When NiAs-type BiRh (P63/mmc, #194) is calculated with isotropic Eliashberg theory in PBEsol, with spin-orbit coupling, the isotropic Eliashberg T_c with SOC is 4.3 K.